DFT results

Ba1 H1 I1 Se1 [No. 186]
functional: LAK
volume: 37 Å³/atom

Mg3 Mn1 O4 [No. 47]
functional: HISS
largest on-site spin moment: 4.387 μB

Ga1 Mg3 Rh4 [No. 123]
functional: optB88-vdW+SOC
remark: doubtful
DOS near EF (about ±0.2 eV): 0.440 states/eV per atom

Hg1 Pb1 S1 Te1 [No. 160], at 0.5 gigapascals
functional: DFT (PBEsol)
volume: 26 Å³/atom

WSn3S2Se6 [P2/m]
functional: r2SCAN+rVV10
DOS near EF (about ±0.4 eV): 0.317 states/eV per atom

Au1 La3 N3 [No. 123], under uniaxial strain of +0.75% in the [100] direction
functional: r2SCAN+SOC
DOS near EF (about ±0.2 eV): 0.251 states/eV per atom
strain energy per atom: 0.511 meV atom⁻¹
applied uniaxial stress (σ > 0 for tension): 1.178 GPa

Pd1 Si2 Zr2 [No. 127]
functional: SevenNet-0 (machine-learned potential)
formation energy from the elements: -0.9 eV/atom

ThTlAuSe3 [Cmcm]
functional: DFT (r2SCAN)
formation energy from the elements: -1.2 eV/atom

P1 Se2 Ti2 [No. 166]
functional: DFT (LDA)
remark: doubtful: it includes the strain energy of another functional's geometry
formation energy from the elements: -1.2 eV/atom

Co1 Ni3 Sn2 [No. 164]
functional: HISS
DOS near EF (about ±0.2 eV): 0.437 states/eV per atom

Mg3HfTi2Pt6 [Cmmm]
functional: r2SCAN+rVV10
remark: doubtful: it includes the strain energy of another functional's geometry
formation energy from the elements: -1.0 eV/atom

Al2 Ga1 In3 P6 [No. 21]
functional: AM05
directionally averaged hole effective mass (harmonic mean): 0.232 m₀

F5 O2 Pd1 [No. 1], at 0.5 gigapascals
functional: PBEsol+DMFT
largest persistent d-electron local moment in the paramagnet: 0.038 μB
largest instantaneous d-shell magnetic moment: 1.022 μB
quasiparticle mass renormalization: 1.004

CoNi4Ru2Si4 [P3m1]
functional: PET-OMat-S (machine-learned potential)
volume: 12 Å³/atom

Co10 Ta5 V1 [No. 71], (001) biaxial strain, ε = +1.5%
functional: DFT (PBEsol)
lattice parameter a: 6.828 Å
cell length b: 7.802 Å
lattice parameter c: 7.573 Å
ρ_calc: 12.72 g/cm^3
average nearest-neighbor distance: 2.468 Å
shortest V nearest-neighbour distance: 2.409 Å

InAlPAs [Pmm2]
functional: DFT (LDA)
remark: without LO-TO splitting
highest phonon wavenumber at q = 0 (without LO–TO splitting): 413 1/cm

FeGeAl [I4mm]
functional: DFT (PBEsol)
ρ_calc: 6.631 g/cm^3
average nearest-neighbor distance: 2.513 Å
lattice parameter a: 3.146 Å
lattice parameter c: 7.866 Å
avg. NN distance at the Ge site (14 neighbors): 2.750 Å

As3 Be2 P1 Pb1 Sn1 [No. 1]
functional: PET-OMat-S (machine-learned potential)
volume: 23 Å³/atom

Fe6 Mn1 [No. 12], under uniaxial strain of +2% in the [010] direction
functional: hybrid DFT (HSE06)
remark: not the ground state; doubtful: it relaxed to a cell whose proportions differ from the given one's by over 8%
volume: 13 Å³/atom

cubic perovskite TlMnF3, under uniaxial strain of -1% in the [001] direction
functional: B3PW91
calculated energy gap: 4.4 eV

Co2 Nb1 Ru2 Zr1 [No. 44], with the lattice vectors of TiNbRu2Co2
functional: hybrid DFT (HSE06)
DOS near EF (about ±0.2 eV): 0.800 states/eV per atom

F2 Ge1 O6 P2 [No. 147]
functional: DFT (r2SCAN)
remark: doubtful: it includes the strain energy of another functional's geometry
formation energy from the elements: -2.4 eV/atom

Cr1 Pt9 Ti2 [No. 123], (110) biaxial strain, ε = -1%
functional: MACE-MPA-0 (machine-learned potential)
strain energy per atom: 4.119 meV atom⁻¹
mean biaxial stress (tension positive): -4.341 GPa

Al2 Pd5 U1 [No. 139]
functional: DFT (PBEsol)
DOS near EF (about ±0.2 eV): 1.139 states/eV per atom
spin polarisation of the electronic states near the Fermi level: 79.63 %
largest on-site spin moment: 1.914 μB